Simulation summary

Q: What does r2SCAN meta-GGA give for VNi2Ru (P4/mmm)?
A: The mass density is 9.50 g/cm³, the cohesive energy is 5.28 eV/atom and the density of states at the Fermi level is 0.45 per eV per atom.

Q: What does DFT (PBE) give for GdCu4In (F-43m, #216)?
A: The mass density is 9.04 g/cm³, the cohesive energy is 3.62 eV/atom and the density of states at the Fermi level is 0.04 per eV per atom.

Q: What does r2SCAN meta-GGA give for LuZrAl2 (R3m, #160)?
A: The mass density is 6.58 g/cm³, the energy relative to competing phases is 11 meV/atom, the cohesive energy is 4.78 eV/atom and the density of states at the Fermi level is 0.51 per eV per atom.

Task: estimate the r2SCAN meta-GGA result for Mn3Fe8AlS16 (P-4m2).
Answer: mass density 3.73 g/cm³, energy relative to competing phases 64 meV/atom, cohesive energy 4.17 eV/atom and density of states at the Fermi level 0.32 per eV per atom

Q: What does r2SCAN meta-GGA give for Na5Ag2Nb4O8 (P-3m1, #164)?
A: The mass density is 5.95 g/cm³, the energy relative to competing phases is 30 meV/atom, the cohesive energy is 5.19 eV/atom and the density of states at the Fermi level is 0.05 per eV per atom.

Q: What does r2SCAN meta-GGA give for BaGeTeO6 (P312, #149)?
A: The mass density is 5.44 g/cm³, the energy relative to competing phases is -55 meV/atom and the cohesive energy is 4.76 eV/atom.

Q: What does DFT (PBE) give for Sc2Fe (I4/mcm, #140)?
A: The mass density is 4.27 g/cm³, the energy relative to competing phases is 59 meV/atom, the cohesive energy is 4.46 eV/atom and the density of states at the Fermi level is 1.33 per eV per atom.

Task: estimate the DFT-LDA result for BaCu2As2 (I4/mmm, #139).
Answer: mass density 7.18 g/cm³ and density of states at the Fermi level 0.45 per eV per atom

Task: estimate the r2SCAN meta-GGA result for Y2Be2O5 (C2/c, #15).
Answer: mass density 4.99 g/cm³, energy relative to competing phases 77 meV/atom and cohesive energy 6.74 eV/atom

Q: What does r2SCAN+rVV10 give for CaNi2AlO6 (C2)?
A: The mass density is 4.17 g/cm³ and the cohesive energy is 5.40 eV/atom.

Task: estimate the r2SCAN+rVV10 result for CsRbCr2Cl6 (P4/mmm).
Answer: mass density 3.62 g/cm³, energy relative to competing phases 0 meV/atom, cohesive energy 3.57 eV/atom and density of states at the Fermi level 0.18 per eV per atom

Task: estimate the DFT (PBE) result for Cs3U3Se2S4 (C2/m, #12).
Answer: mass density 6.27 g/cm³, energy relative to competing phases 3 meV/atom, cohesive energy 4.51 eV/atom and density of states at the Fermi level 1.06 per eV per atom

Task: estimate the r2SCAN+U result for chromium(IV) oxide (I4/m, #87).
Answer: mass density 3.98 g/cm³, energy relative to competing phases 93 meV/atom and density of states at the Fermi level 0.29 per eV per atom
Experiment gives CrO2 (P42/mnm) a density of 4.9 g/cm³.

Q: What does r2SCAN+U give for CdFeF4 (P21/c)?
A: The mass density is 4.97 g/cm³ and the energy relative to competing phases is 31 meV/atom.

Q: What does r2SCAN+rVV10 give for antifluorite Mg2Sn (Fm-3m)?
A: The mass density is 3.63 g/cm³, the energy relative to competing phases is -56 meV/atom and the cohesive energy is 2.63 eV/atom.
In the lab, Mg2Sn (Fm-3m) shows a density of 3.591 g/cm³.

Q: What does r2SCAN meta-GGA give for SrNi2Sn2 (I4/mmm)?
A: The mass density is 6.83 g/cm³, the energy relative to competing phases is 35 meV/atom, the cohesive energy is 3.91 eV/atom and the density of states at the Fermi level is 0.61 per eV per atom.

Task: estimate the r2SCAN+rVV10 result for Rb2HgGePo4 (I-42m).
Answer: mass density 7.19 g/cm³ and cohesive energy 2.51 eV/atom

Task: estimate the r2SCAN meta-GGA result for Sc2Fe3Os (P63/mmc, #194).
Answer: mass density 8.20 g/cm³, energy relative to competing phases 19 meV/atom, cohesive energy 5.29 eV/atom and density of states at the Fermi level 0.34 per eV per atom

Q: What does r2SCAN meta-GGA give for YFeC (I4/mmm, #139)?
A: The mass density is 5.21 g/cm³, the energy relative to competing phases is 144 meV/atom, the cohesive energy is 5.63 eV/atom and the density of states at the Fermi level is 0.63 per eV per atom.

Task: estimate the r2SCAN meta-GGA result for VIrSi (Pnma) (no spin).
Answer: mass density 11.01 g/cm³, cohesive energy 6.20 eV/atom and density of states at the Fermi level 0.31 per eV per atom

Q: What does r2SCAN+U give for KFe3O4 (I-42d)?
A: The mass density is 2.95 g/cm³ and the energy relative to competing phases is 137 meV/atom.

Task: estimate the r2SCAN+U result for CoCrF6 (I4/m).
Answer: mass density 3.59 g/cm³ and energy relative to competing phases 24 meV/atom

Q: What does r2SCAN meta-GGA give for CuMn6AsTe5 (Amm2, #38)?
A: The mass density is 6.27 g/cm³ and the cohesive energy is 3.30 eV/atom.

Task: estimate the r2SCAN meta-GGA result for CsKSr2F6 (Pmc21, #26).
Answer: mass density 3.79 g/cm³, energy relative to competing phases 49 meV/atom and cohesive energy 4.69 eV/atom